DFT results

C_1 on Rh(111)
functional: transition-state theory on r2SCAN+rVV10 with PBEsol's prefactor
remark: this method missed its lab check on barriers; the slab's magnetism may be an artefact
rate per path of hopping in the easiest direction (25 °C): 23 s⁻¹
rate per path of hopping in the easiest direction (100 °C): 5000 s⁻¹
rate per path of hopping in the easiest direction (250 °C): 2.4e+06 s⁻¹
rate per path of hopping in the easiest direction (400 °C): 7.4e+07 s⁻¹

single-atom Mg on monolayer h-BN
functional: transition-state theory on rev-vdW-DF2
remark: the same calculation in r2SCAN+rVV10 missed its lab check on barriers; a barrier under about 0.01 eV isn't resolved; the prefactor is assumed, and may be tenfold off; only a scale, as the barrier is under 3 kT
rate per path of hopping in the easiest direction (25 °C): 6.2e+12 s⁻¹
rate per path of hopping in the easiest direction (100 °C): 7.8e+12 s⁻¹
rate per path of hopping in the easiest direction (250 °C): 1.1e+13 s⁻¹
rate per path of hopping in the easiest direction (400 °C): 1.4e+13 s⁻¹

single S atom adsorbed on clean TiC(100)
functional: transition-state theory on RPBE with r2SCAN+rVV10's prefactor
remark: the same calculation in r2SCAN+rVV10 missed its lab check on barriers
rate per path of hopping in the easiest direction (25 °C): 7.5 s⁻¹
rate per path of hopping in the easiest direction (100 °C): 1200 s⁻¹
rate per path of hopping in the easiest direction (250 °C): 390000 s⁻¹
rate per path of hopping in the easiest direction (400 °C): 9.5e+06 s⁻¹

a single Ga adatom on monolayer 1T-PtS2
functional: transition-state theory on PBEsol with r2SCAN+rVV10's prefactor
remark: the same calculation in r2SCAN+rVV10 missed its lab check on barriers
rate per path of hopping in the easiest direction (25 °C): 1.4e+09 s⁻¹
rate per path of hopping in the easiest direction (100 °C): 6.1e+09 s⁻¹
rate per path of hopping in the easiest direction (250 °C): 3.1e+10 s⁻¹
rate per path of hopping in the easiest direction (400 °C): 7.8e+10 s⁻¹

single V atom adsorbed on monolayer 1T-SnS2
functional: transition-state theory on PBEsol
remark: the same calculation in r2SCAN+rVV10 missed its lab check on barriers; the prefactor is assumed, and may be tenfold off
rate per path of hopping in the easiest direction (25 °C): 8.2e-14 s⁻¹
rate per path of hopping in the easiest direction (100 °C): 1.6e-08 s⁻¹
rate per path of hopping in the easiest direction (250 °C): 0.019 s⁻¹
rate per path of hopping in the easiest direction (400 °C): 48 s⁻¹

Ga_1 on Ru(0001)
functional: transition-state theory on RPBE with r2SCAN+rVV10's prefactor
remark: the same calculation in r2SCAN+rVV10 missed its lab check on barriers
rate per path of hopping in the easiest direction (25 °C): 1.8e+10 s⁻¹
rate per path of hopping in the easiest direction (100 °C): 4.9e+10 s⁻¹

In_1 on Ir(100)
functional: transition-state theory on PBEsol with r2SCAN+rVV10's prefactor
remark: the same calculation in r2SCAN+rVV10 missed its lab check on barriers
rate per path of hopping in the easiest direction (25 °C): 640 s⁻¹
rate per path of hopping in the easiest direction (100 °C): 59000 s⁻¹
rate per path of hopping in the easiest direction (250 °C): 1e+07 s⁻¹
rate per path of hopping in the easiest direction (400 °C): 1.8e+08 s⁻¹

a single Al adatom on Ta(110) under 3% of biaxial tension
functional: transition-state theory on RPBE with r2SCAN+rVV10's prefactor
remark: not checked against measurements
rate per path of hopping in the easiest direction (25 °C): 30000 s⁻¹
rate per path of hopping in the easiest direction (100 °C): 1.4e+06 s⁻¹
rate per path of hopping in the easiest direction (250 °C): 1e+08 s⁻¹
rate per path of hopping in the easiest direction (400 °C): 1.2e+09 s⁻¹

single Pb atom adsorbed on clean TiN(100)
functional: transition-state theory on RPBE with r2SCAN+rVV10's prefactor
remark: the same calculation in r2SCAN+rVV10 missed its lab check on barriers; the program warned about an electronic state
rate per path of hopping in the easiest direction (25 °C): 6300 s⁻¹
rate per path of hopping in the easiest direction (100 °C): 280000 s⁻¹
rate per path of hopping in the easiest direction (250 °C): 2.2e+07 s⁻¹
rate per path of hopping in the easiest direction (400 °C): 2.4e+08 s⁻¹

Sn_1 on Cu(110)
functional: transition-state theory on RPBE with r2SCAN+rVV10's prefactor
remark: the same calculation in r2SCAN+rVV10 missed its lab check on barriers
rate per path of hopping in the easiest direction (25 °C): 2.4e+08 s⁻¹
rate per path of hopping in the easiest direction (100 °C): 1.4e+09 s⁻¹
rate per path of hopping in the easiest direction (250 °C): 1.1e+10 s⁻¹
rate per path of hopping in the easiest direction (400 °C): 3.3e+10 s⁻¹

Al_1 on monolayer MoTe2
functional: transition-state theory on rev-vdW-DF2 with r2SCAN+rVV10's prefactor
remark: the same calculation in r2SCAN+rVV10 missed its lab check on barriers; the program warned about an electronic state
rate per path of hopping in the easiest direction (25 °C): 7.1e+09 s⁻¹
rate per path of hopping in the easiest direction (100 °C): 2.7e+10 s⁻¹
rate per path of hopping in the easiest direction (250 °C): 1.2e+11 s⁻¹

a single Si adatom on Mo(100)
functional: transition-state theory on PBEsol
remark: the same calculation in r2SCAN+rVV10 missed its lab check on barriers
rate per path of hopping in the easiest direction (25 °C): 2.7e-14 s⁻¹
rate per path of hopping in the easiest direction (100 °C): 5.5e-09 s⁻¹
rate per path of hopping in the easiest direction (250 °C): 0.0065 s⁻¹
rate per path of hopping in the easiest direction (400 °C): 15 s⁻¹

single V adatom on one-layer WSe2
functional: transition-state theory on r2SCAN+rVV10
remark: this method missed its lab check on barriers
rate per path of hopping in the easiest direction (25 °C): 350000 s⁻¹
rate per path of hopping in the easiest direction (100 °C): 1.1e+07 s⁻¹
rate per path of hopping in the easiest direction (250 °C): 5.5e+08 s⁻¹
rate per path of hopping in the easiest direction (400 °C): 4.9e+09 s⁻¹

a single Cl adatom on Hf(0001)
functional: transition-state theory on PBEsol
remark: the same calculation in r2SCAN+rVV10 missed its lab check on barriers
rate per path of hopping in the easiest direction (25 °C): 2.4e+09 s⁻¹
rate per path of hopping in the easiest direction (100 °C): 1e+10 s⁻¹
rate per path of hopping in the easiest direction (250 °C): 5e+10 s⁻¹
rate per path of hopping in the easiest direction (400 °C): 1.2e+11 s⁻¹

single Sb atom adsorbed on clean GaAs(110)
functional: transition-state theory on r2SCAN+rVV10
remark: this method missed its lab check on barriers
rate per path of hopping in the easiest direction (25 °C): 190000 s⁻¹
rate per path of hopping in the easiest direction (100 °C): 4.8e+06 s⁻¹
rate per path of hopping in the easiest direction (250 °C): 2e+08 s⁻¹
rate per path of hopping in the easiest direction (400 °C): 1.5e+09 s⁻¹

Pd_1 on Pt(100)
functional: transition-state theory on r2SCAN+rVV10
remark: this method missed its lab check on barriers
rate per path of hopping in the easiest direction (25 °C): 0.010 s⁻¹
rate per path of hopping in the easiest direction (100 °C): 7.9 s⁻¹
rate per path of hopping in the easiest direction (250 °C): 16000 s⁻¹
rate per path of hopping in the easiest direction (400 °C): 1.1e+06 s⁻¹

a single Cr adatom on monolayer 1T-ZrS2
functional: transition-state theory on rev-vdW-DF2 with r2SCAN+rVV10's prefactor
remark: the same calculation in r2SCAN+rVV10 missed its lab check on barriers; a closer site of lower spin may have been missed
rate per path of hopping in the easiest direction (25 °C): 2.1 s⁻¹
rate per path of hopping in the easiest direction (100 °C): 640 s⁻¹
rate per path of hopping in the easiest direction (250 °C): 440000 s⁻¹
rate per path of hopping in the easiest direction (400 °C): 1.6e+07 s⁻¹

a single O adatom on W(211)
functional: transition-state theory on RPBE with PBEsol's prefactor
remark: the same calculation in r2SCAN+rVV10 missed its lab check on barriers
rate per path of hopping in the easiest direction (25 °C): 0.26 s⁻¹
rate per path of hopping in the easiest direction (100 °C): 140 s⁻¹
rate per path of hopping in the easiest direction (250 °C): 190000 s⁻¹
rate per path of hopping in the easiest direction (400 °C): 1e+07 s⁻¹

Si_1 on Zr(0001)
functional: transition-state theory on RPBE with PBEsol's prefactor
remark: the same calculation in r2SCAN+rVV10 missed its lab check on barriers; the program warned about an electronic state; the slab's magnetism may be an artefact
rate per path of hopping in the easiest direction (25 °C): 9.5e+10 s⁻¹
rate per path of hopping in the easiest direction (100 °C): 2.2e+11 s⁻¹

Cu_1 on monolayer WS2
functional: transition-state theory on rev-vdW-DF2 with r2SCAN+rVV10's prefactor
remark: the same calculation in r2SCAN+rVV10 missed its lab check on barriers; only a scale, as the barrier is under 3 kT
rate per path of hopping in the easiest direction (400 °C): 2.9e+11 s⁻¹

single aluminum adatom on gold (111) subjected to 1.5% in-plane biaxial compression
functional: transition-state theory on PBEsol with r2SCAN+rVV10's prefactor
remark: not checked against measurements
rate per path of hopping in the easiest direction (25 °C): 4.4e+10 s⁻¹
rate per path of hopping in the easiest direction (100 °C): 1.1e+11 s⁻¹

C_1 on Os(0001)
functional: transition-state theory on PBEsol with r2SCAN+rVV10's prefactor
remark: the same calculation in r2SCAN+rVV10 missed its lab check on barriers
rate per path of hopping in the easiest direction (25 °C): 0.0047 s⁻¹
rate per path of hopping in the easiest direction (100 °C): 5.8 s⁻¹
rate per path of hopping in the easiest direction (250 °C): 20000 s⁻¹
rate per path of hopping in the easiest direction (400 °C): 1.8e+06 s⁻¹

a single Si adatom on bare InAs(110)
functional: transition-state theory on PBEsol with r2SCAN+rVV10's prefactor
remark: the same calculation in r2SCAN+rVV10 missed its lab check on barriers; the adatom is metastable, as it's lower once it enters or rearranges the surface
rate per path of hopping in the easiest direction (25 °C): 3.8 s⁻¹
rate per path of hopping in the easiest direction (100 °C): 1100 s⁻¹
rate per path of hopping in the easiest direction (250 °C): 670000 s⁻¹
rate per path of hopping in the easiest direction (400 °C): 2.4e+07 s⁻¹

single adatom of Co on Al(111) with one quarter of its top-layer sites taken by Ag
functional: transition-state theory on PBEsol with r2SCAN+rVV10's prefactor
remark: not checked against measurements; the adatom is metastable, as it's lower once it enters or rearranges the surface; functionals disagree on its spin; the added element's arrangement is assumed
rate per path of hopping in the easiest direction (25 °C): 4.2 s⁻¹
rate per path of hopping in the easiest direction (100 °C): 1000 s⁻¹
rate per path of hopping in the easiest direction (250 °C): 560000 s⁻¹
rate per path of hopping in the easiest direction (400 °C): 1.8e+07 s⁻¹